Simulation summary

Formula, Symmetry, System, Theory, Remark, Result
Rb2CuTaS4, #70, conduction electrons, HSE06 + spin-orbit coupling, -, thermopower at 600 K for a doping level of 1e+18 cm⁻³ -732 μV/K; thermopower at 600 K for a doping level of 1e+19 cm⁻³ -534 μV/K; thermopower at 600 K for a doping level of 1e+20 cm⁻³ -335 μV/K; thermopower at 600 K for a doping level of 1e+21 cm⁻³ -131 μV/K
YAgZnF6, #163, conduction electrons, HSE06 + spin-orbit coupling, -, thermopower at 600 K for a doping level of 1e+18 cm⁻³ -505 μV/K; thermopower at 600 K for a doping level of 1e+19 cm⁻³ -309 μV/K; thermopower at 600 K for a doping level of 1e+20 cm⁻³ -134 μV/K
SrTiSiO5, C2/c, electrons, r2SCAN + spin-orbit coupling, -, thermopower at 600 K for a doping level of 1e+18 cm⁻³ -792 μV/K; thermopower at 600 K for a doping level of 1e+19 cm⁻³ -594 μV/K; thermopower at 600 K for a doping level of 1e+20 cm⁻³ -396 μV/K; thermopower at 600 K for a doping level of 1e+21 cm⁻³ -201 μV/K
K2TiSi6O15, #2, holes, r2SCAN + spin-orbit coupling, "The holes are so heavy that they may hop rather than move in bands, which the calculation assumes", thermopower at 600 K for a doping level of 1e+18 cm⁻³ 755 μV/K; thermopower at 600 K for a doping level of 1e+19 cm⁻³ 557 μV/K; thermopower at 600 K for a doping level of 1e+20 cm⁻³ 358 μV/K; thermopower at 600 K for a doping level of 1e+21 cm⁻³ 154 μV/K